{"compound": "Ti12ZnSn3", "space_group": "Im-3m", "method": "r2SCAN", "crystal density [g/cc]": 5.925, "⟨d_NN⟩ [angstrom]": 2.881, "lattice parameter a [angstrom]": 8.234, "average distance from Sn to its 12 nearest neighbors [angstrom]": 2.924, "average distance from Zn to its 12 nearest neighbors [angstrom]": 2.874}
{"compound": "La4Ac2O8IBr", "space_group": "I4/mmm, No. 139", "method": "HSE06", "crystal density [g/cc]": 6.527, "⟨d_NN⟩ [angstrom]": 2.528, "lattice parameter a [angstrom]": 5.890, "length of lattice vector c [angstrom]": 19.72, "average distance from I to its 20 nearest neighbors [angstrom]": 3.935, "average distance from Br to its 20 nearest neighbors [angstrom]": 3.935}
{"compound": "Al4In6P7NAs2", "space_group": "Pm, No. 6", "method": "r2SCAN", "crystal density [g/cc]": 4.278, "⟨d_NN⟩ [angstrom]": 2.377, "lattice parameter a [angstrom]": 6.938, "b [angstrom]": 4.011, "length of lattice vector c [angstrom]": 16.58, "cell angle beta (conventional cell) [°]": 97.87}
{"compound": "Cr8MoVNb2", "space_group": "P-4m2, No. 115", "method": "r2SCAN", "crystal density [g/cc]": 7.893, "⟨d_NN⟩ [angstrom]": 2.529, "average distance from V to its 16 nearest neighbors [angstrom]": 2.843, "average distance from Mo to its 16 nearest neighbors [angstrom]": 2.861}
{"compound": "Ga6AlInSe4S4", "space_group": "Cm", "method": "rev-vdW-DF2", "crystal density [g/cc]": 4.348, "⟨d_NN⟩ [angstrom]": 2.415, "lattice parameter a [angstrom]": 32.53, "b [angstrom]": 3.724, "length of lattice vector c [angstrom]": 6.459, "cell angle beta (conventional cell) [°]": 101.4}
{"compound": "RbCsBr2F12", "space_group": "R-3m, No. 166", "method": "HSE06", "crystal density [g/cc]": 3.418, "⟨d_NN⟩ [angstrom]": 2.021, "lattice parameter a [angstrom]": 8.007, "length of lattice vector c [angstrom]": 15.91, "average distance from Cs to its 12 nearest neighbors [angstrom]": 3.238, "average distance from Rb to its 12 nearest neighbors [angstrom]": 3.140}
{"compound": "Fe2WMo5S8", "space_group": "P1, No. 1", "method": "r2SCAN", "crystal density [g/cc]": 6.295, "⟨d_NN⟩ [angstrom]": 2.408, "lattice parameter a [angstrom]": 6.477, "b [angstrom]": 6.528, "length of lattice vector c [angstrom]": 6.539, "average distance from Mo to its 9 nearest neighbors [angstrom]": 2.572}
{"compound": "Cu4La2As2P", "space_group": "C222_1, No. 20", "method": "r2SCAN", "crystal density [g/cc]": 6.898, "⟨d_NN⟩ [angstrom]": 2.525, "lattice parameter a [angstrom]": 5.828, "b [angstrom]": 20.20, "length of lattice vector c [angstrom]": 5.828, "average distance from P to its 4 nearest neighbors [angstrom]": 2.514}
{"compound": "Sc5P4Se", "space_group": "I4/m, No. 87", "method": "r2SCAN", "crystal density [g/cc]": 3.710, "⟨d_NN⟩ [angstrom]": 2.621, "lattice parameter a [angstrom]": 8.458, "length of lattice vector c [angstrom]": 5.352, "average distance from P to its 6 nearest neighbors [angstrom]": 2.661}
{"compound": "LiAgMn2Zr2S8", "space_group": "Imm2", "method": "r2SCAN", "remark": "not the ground state", "crystal density [g/cc]": 3.833, "⟨d_NN⟩ [angstrom]": 2.441, "lattice parameter a [angstrom]": 7.443, "b [angstrom]": 7.549, "length of lattice vector c [angstrom]": 10.23, "average distance from Li to its 4 nearest neighbors [angstrom]": 2.415}
{"compound": "ordered Sr0.5Ca0.5O3", "space_group": "C2, No. 5", "method": "HSE06", "crystal density [g/cc]": 3.471, "⟨d_NN⟩ [angstrom]": 1.685, "average distance from Sr to its 12 nearest neighbors [angstrom]": 2.773, "average distance from Ca to its 12 nearest neighbors [angstrom]": 2.696}
{"compound": "Ti4Zr2NbHfAs4", "space_group": "Amm2, No. 38", "method": "r2SCAN", "crystal density [g/cc]": 7.599, "⟨d_NN⟩ [angstrom]": 2.692, "lattice parameter a [angstrom]": 5.309, "b [angstrom]": 5.309, "length of lattice vector c [angstrom]": 14.65, "average distance from Hf to its 5 nearest neighbors [angstrom]": 2.756}
{"compound": "PbSe (lead monoselenide)", "space_group": "Immm, No. 71", "method": "rev-vdW-DF2", "crystal density [g/cc]": 8.084, "⟨d_NN⟩ [angstrom]": 3.079, "average distance from Pb to its 3 nearest neighbors [angstrom]": 3.082, "measured": "PbSe (Fm-3m): density 8.1 g/cm³ (300 K)"}
{"compound": "PdPb3O4", "space_group": "I4/mmm, No. 139", "method": "r2SCAN", "crystal density [g/cc]": 10.24, "⟨d_NN⟩ [angstrom]": 2.250, "lattice parameter a [angstrom]": 6.201, "length of lattice vector c [angstrom]": 6.682, "average distance from Pb to its 4 nearest neighbors [angstrom]": 2.629}
{"compound": "GaInAsP", "space_group": "P1, No. 1", "method": "HSE06", "crystal density [g/cc]": 4.733, "⟨d_NN⟩ [angstrom]": 2.447, "lattice parameter a [angstrom]": 7.031, "b [angstrom]": 7.036, "length of lattice vector c [angstrom]": 12.36, "average distance from P to its 4 nearest neighbors [angstrom]": 2.476}
{"compound": "CuBaF6", "space_group": "R-3m, No. 166", "method": "r2SCAN", "crystal density [g/cc]": 4.796, "⟨d_NN⟩ [angstrom]": 1.951, "average distance from Cu to its 6 nearest neighbors [angstrom]": 1.831}
{"compound": "Ga3AlBa2Se8", "space_group": "Pm, No. 6", "method": "r2SCAN", "crystal density [g/cc]": 4.615, "⟨d_NN⟩ [angstrom]": 2.546, "lattice parameter a [angstrom]": 6.276, "b [angstrom]": 11.47, "length of lattice vector c [angstrom]": 6.512, "cell angle beta (conventional cell) [°]": 118.8}
{"compound": "Ir5Co3Mo8", "space_group": "Fmm2, No. 42", "method": "r2SCAN", "crystal density [g/cc]": 14.05, "⟨d_NN⟩ [angstrom]": 2.657, "lattice parameter a [angstrom]": 8.759, "b [angstrom]": 10.82, "length of lattice vector c [angstrom]": 9.501, "average distance from Ir to its 12 nearest neighbors [angstrom]": 2.715}
{"compound": "Tl3Au3Ba", "space_group": "Pmmn, No. 59", "method": "r2SCAN", "crystal density [g/cc]": 12.01, "⟨d_NN⟩ [angstrom]": 2.975, "length of lattice vector c [angstrom]": 9.459, "average distance from Tl to its 7 nearest neighbors [angstrom]": 3.094}
{"compound": "AuAgRh2P4O16", "space_group": "C2/m, No. 12", "method": "r2SCAN", "crystal density [g/cc]": 5.167, "⟨d_NN⟩ [angstrom]": 1.612, "lattice parameter a [angstrom]": 15.49, "b [angstrom]": 5.206, "length of lattice vector c [angstrom]": 7.969, "cell angle beta (conventional cell) [°]": 117.1}
{"compound": "Rh4Co4W", "space_group": "Cm, No. 8", "method": "r2SCAN", "crystal density [g/cc]": 11.88, "⟨d_NN⟩ [angstrom]": 2.579, "lattice parameter a [angstrom]": 11.24, "b [angstrom]": 3.671, "length of lattice vector c [angstrom]": 7.916, "cell angle beta (conventional cell) [°]": 134.7}
{"compound": "MoKCs2BrCl5", "space_group": "I4mm, No. 107", "method": "HSE06", "crystal density [g/cc]": 3.268, "⟨d_NN⟩ [angstrom]": 2.796, "lattice parameter a [angstrom]": 7.723, "length of lattice vector c [angstrom]": 11.21, "mean Br NN distance [angstrom]": 2.605, "mean Cl NN distance [angstrom]": 2.448}
{"compound": "Fe3Ti3As2P", "space_group": "P-6, No. 174", "method": "r2SCAN", "crystal density [g/cc]": 7.034, "⟨d_NN⟩ [angstrom]": 2.374, "lattice parameter a [angstrom]": 6.043, "length of lattice vector c [angstrom]": 3.673, "average distance from P to its 9 nearest neighbors [angstrom]": 2.438, "average distance from As to its 9 nearest neighbors [angstrom]": 2.488}
{"compound": "PbSn3Pd8", "space_group": "Pm, No. 6", "method": "PBEsol", "crystal density [g/cc]": 11.71, "⟨d_NN⟩ [angstrom]": 2.691, "lattice parameter a [angstrom]": 5.656, "b [angstrom]": 4.327, "length of lattice vector c [angstrom]": 8.199, "cell angle beta (conventional cell) [°]": 90.58}